Computed values

At the rev-vdW-DF2 on r2SCAN+rVV10 geometries level, the reaction Si-Si + H2S → Si-SH + H-Si of one molecule with one Si-Si bond in hydrogenated amorphous silicon, with 10% H (modelled as H12Si108) (at one 2.35 Å bond picked for a low transition state, with the attacked Si bonded to 4 Si, and the leaving Si to 4 Si at angles of 99°, 104° and 119° to the bond) (remark: barely checked against measurements; a learned potential made the glass; probably about 0.2 eV too low, to judge by coupled cluster on molecules; the highest of 2 saddles) shows an activation barrier (from the molecule's lowest state beside the bond) of 0.65 eV.
According to ωB97M-V/SMD//B3LYP-D4, the fourth transition state in the aqueous cleavage of the Si-N bond of SiF3-NHSiH3 (a cluster model of silicon nitride) by F⁻ (6 further explicit waters, etchant at 1 mol/L, associative path; at this point: 2 H transfers) has a Si-N Wiberg bond order (bond to the leaving group) of 0.43, an intrinsic atomic orbital charge on the central Si of 1.97 e and an intrinsic atomic orbital charge on the leaving N of -0.94 e.
According to r2SCAN, Sn-for-Ta substitution in amorphous Ta39Al14N47 (averaged over sites) (remark: not checked against measurements; a learned potential made the glass; some hops don't start from their lowest state; sites were chosen for an easy hop of the host's atom) has a binding energy to a neighbouring Ta vacancy (positive if they attract) of 0.13 eV, a barrier to hop into a neighbouring Ta vacancy of 0.57 eV and an activation energy of the vacancy hop relative to Ta's own (barrier difference less binding) of -1.03 eV.
At the HSE06 on r2SCAN geometries level, an In atom (bonded to 6 O; 3.79 Å from the defect) at interstitial H (charge +1; as a hydroxyl; nearest metals In at 2.4 Å, In at 2.4 Å, In at 2.8 Å, In at 2.9 Å and In at 2.9 Å) in amorphous oxide of In and Ga in the atomic ratio 3:1 (remark: such values missed their lab check, which had only other elements; a learned potential made the glass) shows a quadrupole coupling C_Q of ¹¹⁵In of -354 MHz.
According to LAK on r2SCAN geometries, an O atom (bonded to 4 In at 2.06 to 2.25 Å) in a-In–Ga–Zn–O with cation ratio In:Ga:Zn = 4:1:1 (defect-free, melt-quenched sample 6) (remark: such values missed their lab check; a learned potential made the glass) has a quadrupole coupling C_Q of ¹⁷O of 1.88 MHz.
At the LAK ΔSCF on r2SCAN geometries level, an O atom (of a hydroxyl; neighbours Ga at 1.88 Å (which has 4 O), Zn at 2.00 Å (3 O); H at 0.983 Å; 0.98 Å from the defect) at two interstitial H from a split H2 (charge 0; as one H on metal and a hydroxyl; the metals nearest to either H are Zn at 1.7 Å, Zn at 1.7 Å, Zn at 2.3 Å, Ga at 2.4 Å and Ga at 2.6 Å) in low-density amorphous InGaZnO4 (5.53 g/cm³) (remark: a learned potential made the glass) shows a core-level O 1s binding-energy shift (relative to its element's mean in the defect-free film) of 1.20 eV.
At the r2SCAN level, an O atom (bonded to 2 In and 2 Zn; 2.83 Å from the defect) at an O vacancy holding one H (charge +1; as H on metal; the missing O was bonded to 2 Ga and 1 Zn; nearest metals Ga at 1.7 Å, Zn at 2.1 Å, Ga at 2.8 Å, Zn at 2.9 Å and In at 3.4 Å) in a-In–Ga–Zn–O with cation ratio In:Ga:Zn = 2:1:2 (remark: not checked against measurements; a learned potential made the glass; includes a lasting rearrangement of the glass; without the cell's charged background, about 0.2 eV higher per unit of positive charge; with the core hole its sign may differ) shows an initial-state O 1s binding-energy shift (relative to its element's mean in the defect-free film) of -0.03 eV and an initial-state O 1s binding-energy shift (relative to the same atom without the defect) of 0.11 eV.
At the PBEsol on r2SCAN+rVV10 geometries level, a capacitor stack at 0 V (film: wurtzite Al0.86Sc0.14N (0001), both electrodes: Co (0001)) (thickness: 8 cation planes, alloy ordering: zigzag chains of the minority cation, electrodes: hcp Co strained to the film, model: abrupt, single-domain) (remark: the same calculation in r2SCAN+rVV10 missed its lab check; an electrode reconstructed; includes any change in the interface's bonding) shows a change in the electron barrier on polarization switching (pointing away from the electrode minus toward it) of -0.21 eV.
According to PBEsol, the band of the Hf-O stretch of OH bonded to two Hf (mixed with the bend of OH bonded to two Hf; the higher in wavenumber of 2 such; one mode per cell) at the reacting site after the step O-H* + HfCl4 → O-HfCl3* + HCl on hydroxylated (-111) face of monoclinic-phase HfO2 with singly coordinated OH at 2.3 nm⁻² and bridging OH at 2.3 nm⁻² (simulation cell of 1.3 nm²) (remark: the product may have lower forms) has a mean length of the stretching bonds of 2.046 Å.
At the LDA level, Gd-substituted m-phase Hf0.75Zr0.25O2 (P21/c) with a Gd cation fraction of 6.25% and a compensating O-vacancy fraction of 1.56% (fully relaxed Hf23Zr7Gd2O63 supercell, one special quasi-random structure) (remark: not checked against measurements) shows an energy relative to the polar Pca21 phase of -32.6 meV per formula unit.
At the PBE0-D3(BJ)/SMD//B3LYP-D4 level, the cleavage of the Si–O bond by aqueous F⁻ in the SiF3-OSiH3 cluster model of SiO2 (with 4 extra explicit water molecules and 1 M etchant, via an associative route) (remark: this method missed its lab check) shows a Gibbs energy of the first intermediate relative to the separated reactants (adduct, 25 °C) of -26.7 kJ/mol, a Gibbs energy of the second transition state relative to the separated reactants (Si-O forms, 25 °C) of -4.7 kJ/mol, a Gibbs energy of the second intermediate relative to the separated reactants (adduct, 25 °C) of -21.7 kJ/mol, a Gibbs energy of the third intermediate relative to the separated reactants (adduct, 25 °C) of 7.4 kJ/mol, a Gibbs energy of the fourth intermediate relative to the separated reactants (adduct, 25 °C) of -3.6 kJ/mol and a Gibbs energy of the fifth transition state relative to the separated reactants (Si-O breaks, 25 °C) of 0.4 kJ/mol.
According to HSE06 on r2SCAN geometries, an O atom (bonded to 4 Zn; 3.03 Å from the defect) at interstitial H (charge -1; as a hydroxyl; nearest metals Zn at 2.2 Å, Zn at 2.4 Å, Zn at 2.4 Å, Zn at 2.5 Å and Zn at 2.6 Å) in amorphous oxide of Ga and Zn in the atomic ratio 1:2 (remark: such values missed their lab check; a learned potential made the glass; metals trap two of the electrons, and in HSE06 such forms are almost never as stable as charge +1; includes a lasting rearrangement of the glass; the sign means little, as η is near 1) has a quadrupole coupling C_Q of ¹⁷O of 1.98 MHz.